## As4Mo5 in I4/m, No. 87
DFT (r2SCAN) results
modulus of rigidity (G): 91 GPa
Young's modulus of elasticity: 230 GPa